| Crystal | Symmetry | Theory | Bulk modulus [GPa] |
|---|---|---|---|
| TaCo2In | P4/mmm | PET-OMat-S (machine-learned potential) | 145 |